compound & symmetry & system & functional & remark & result & expt. \\
\hline
BaAs₂P & #12 & - & MACE-MPA-0 (machine-learned potential) & - & bulk modulus B_0 35 GPa & - \\
Co₂YP₂ & #139 & - & vdW-DF-cx & - & computed VBM–CBM gap 0.00 eV & - \\
Zn₄STe₃ & #12 & - & DFT (LDA) & - & DOS near E_F (about ±0.2 eV) 0.355 states/eV per atom & - \\
SrAs₂Se₂S₂ & #1 & - & MS-PBEl & - & mixing energy relative to SrAs₂S₄ and SrAs₂Se₄ in the P1 structure -3.271 meV per atom & - \\
CuIrZrMg & #216 & - & WC & without LO-TO splitting & highest phonon wavenumber at q = 0 (without LO–TO splitting) 288 cm-1 & - \\
Zn₄MgSe₂Te₃ & #160 & - & HSE12 & - & computed lowest direct band-gap energy E_dir 1.871 eV & - \\
RhPt5 & Cmmm & +3% biaxial strain in the (010) plane, other dimensions held & hybrid DFT (HSE06) & - & computed VBM–CBM gap 0.00 eV & - \\
Ti₃Zr₃Ge₂Si & #189 & - & PET-OMat-S (machine-learned potential) & - & c44 90.82 GPa; Hill-averaged Poisson ratio 0.269; polycrystalline P-wave velocity 5.996 km/s; isotropic aggregate V_S 3.369 km/s; Debye temperature from elastic constants 425.4 K & - \\
CoMgSb & F-43m & - & MACE-MPA-0 (machine-learned potential) & - & mean atomic volume 18.7 Å³ per atom & - \\
LuScZnIn & I4/mmm & -1.5% biaxial strain in the (110) plane & HISS+SOC & - & mean atomic volume 21.5 Å³ per atom & - \\
Pd4InGaAl4 & C2/m & - & hybrid DFT (HSE06) & - & mean atomic volume 16.7 Å³ per atom & - \\
Li₂H₄O₂BrI & #25 & uniaxial strain ε = +0.5% along [001] & DFT (r2SCAN) & - & computed VBM–CBM gap 4.43 eV & - \\
L21 GaNi₂Ta & - & at the lattice parameters of HfNi₂Ga & DFT (LDA) & - & magnetization M 0.00 Bohr magnetons per atom & - \\
AlCuNiNb & #187 & - & DFT-PBEsol & - & mean atomic volume 13.6 Å³ per atom & - \\
Co5AlIn2 & I4/mmm & - & DFT (r2SCAN) & - & formation energy per atom 0.05 eV per atom & - \\
HgPbTeSe & #8 & - & PET-MAD-S 1.6 (machine-learned potential) & - & formation energy per atom -0.32 eV per atom & - \\
rock-salt NaBr & - & uniaxial strain ε = -1% along [110] & LDA+SOC & - & computed VBM–CBM gap 3.67 eV & unstrained NaBr (NaCl structure, Fm-3m): band gap = 7.5 eV \\
SnGe₆C & #156 & uniaxial strain ε = +0.75% along [0001] & MACE-MPA-0 (machine-learned potential) & - & mean atomic volume 22.1 Å³ per atom & - \\
PtSrAs & #187 & - & DFT (r2SCAN) & - & mean atomic volume 23.7 Å³ per atom & - \\
Pb₃Ge₂HgTe₆ & #12 & - & DFT (r2SCAN) & - & mean atomic volume 30.9 Å³ per atom & - \\
orthorhombic PdSi & - & -3.6% strain along the [001] axis, no transverse cell relaxation & PET-OMat-S (machine-learned potential) & without LO-TO splitting & highest phonon wavenumber at q = 0 (without LO–TO splitting) 386 cm-1 & - \\
CuPdLa₂Ge₂ & #187 & - & DFT (LDA) & - & DOS near E_F (about ±0.2 eV) 0.596 states/eV per atom & - \\
Cs3KAu4 & Pm-3m & - & hybrid DFT (HSE06) & - & density 5.151 g/cm³; average nearest-neighbor distance 3.669 Å; lattice parameter along the a axis 7.338 Å; mean bond length between the K site and its 6 nearest neighbours 3.669 Å & - \\
Ti₄AsN₂S & #187 & - & HSE12s & - & computed VBM–CBM gap 0.00 eV & - \\
Hg₄MgO₅ & #87 & - & DFT (r2SCAN) & - & density 11.00 g/cm³; average nearest-neighbor distance 2.199 Å; lattice parameter along the a axis 7.794 Å; cell parameter along the c axis 4.507 Å; mean bond length between the Hg site and its 6 nearest neighbours 2.479 Å & - \\
ZnHgMgSe₃ & #156 & -1% isotropic strain within the (112̄0) plane & PET-MAD-S 1.6 (machine-learned potential) & without LO-TO splitting & highest phonon wavenumber at q = 0 (without LO–TO splitting) 305 cm-1 & - \\
GaZn₂Ti₃ & #123 & - & DFT-PBEsol & - & mean atomic volume 14.9 Å³ per atom & - \\
Pd₂LaCaAs₂ & #164 & +3.6% strain along the [112̄0] axis, no transverse cell relaxation & DFT (r2SCAN) & - & DOS near E_F (about ±0.2 eV) 0.298 states/eV per atom; elastic strain energy 13.79 meV per atom; stress along the uniaxial loading direction (positive for tension) 5.518 GPa & - \\
Mg₅SSe₄ & #71 & - & DFT-PBEsol & - & mean atomic volume 19.7 Å³ per atom & - \\
LuBaO₆I & #149 & - & hybrid DFT (HSE06) & - & computed lowest direct band-gap energy E_dir 4.297 eV & - \\
Sr₃BaS₄ & #123 & - & DFT-PBEsol & - & formation energy per atom -2.18 eV per atom & - \\
In₃AlCa₂O₈ & #6 & - & DFT (r2SCAN) & - & static dielectric constant ε_0 16.5 & - \\